First-principles data

ZrAl2Si (I4/mmm), (100) facet, 7.7 Å slab
functional: hybrid DFT (HSE06)
calculated band gap: 0.00 eV

Ga4Al4TeSe7 (P3m1), neutral Se vacancy (site 7 of 7), 48-atom supercell, referenced to the pure elements
functional: HSE06+D3(BJ)
remark: doubtful: it includes the strain energy of another functional's geometry
defect formation energy: 3.59 eV

CoZnSn (Ama2)
functional: r²SCAN+rVV10
calculated band gap: 0.00 eV

Nb3In (Pm-3n), W substituting for In, 1 in 8
functional: DFT (PBEsol)
density of states within about 0.4 eV of the Fermi level: 1.152 states/eV per atom

Cs2Te3 (Immm), (100) surface, 6.6 Å film
functional: DFT (r2SCAN)
calculated band gap: 0.00 eV

MnO (R-3m), neutral Mn vacancy, biaxial ε∥ = -3.6% on (0001), 28 atoms/cell
functional: DFT (r2SCAN)
net spin moment of the cell: 3.001 μB
largest spin moment on one atom: 4.425 μB

CdZnO2 (Cmc21), (010) facet, 19.0 Å slab
functional: DFT (PBEsol)
density of states within about 0.2 eV of the Fermi level: 0.037 states/eV per atom

Mo2CoNi (P4/mmm), neutral Co vacancy, 32-atom supercell, referenced to the pure elements
functional: DFT (r2SCAN)
defect formation energy: 2.04 eV